First-principles data

| Crystal | System | Functional | Remark | Bader charge on the reacting Ru atom in the transition state [e] | Bader charge on the reacting N atom in the transition state [e] | Bader charge on the reacting Al atom in the transition state [e] | Bader charge on the reacting C atom in the transition state [e] |
|---|---|---|---|---|---|---|---|
| bare Ru(0001) | reaction [C5H14NSi]* + AlMe3 → Me* + [C5H14NSi]AlMe2* (AlMe3 = trimethylaluminium) at a full inhibitor layer of (dimethylamino)trimethylsilane (bound by SiMe3(NMe2) → SiC5H14N* + ½ H2; 1.9 per nm²), 1.57 nm² cell | r2SCAN+rVV10 | an unconfirmed saddle | 0.11 | -1.59 | 2.35 | -0.27 |